formula	space group	method	result
Se7S2	C2, no. 5	the study of doping limits (r²SCAN+rVV10, against HSE06's band edges)	p-type doping limit above the VBM -0.56 eV
MgAgAs-type hafnium nickel tin	-	the study of doping limits (r²SCAN+rVV10, against HSE06's band edges)	p-type doping limit above the VBM -0.64 eV; upper limit of the Fermi level under n-type doping, measured down from the CBM -1.00 eV